rhombohedral Al$_{3}$LuO$_{6}$ (#146), on the lattice of GaAl3O6 / PBEsol / lowest optical phonon at the zone centre (negative if imaginary) 166.1 cm⁻¹ / mean electronic relative permittivity 3.590 / long-wavelength refractive index (mean over directions) 1.895 / birefringence (extraordinary less ordinary index) -0.024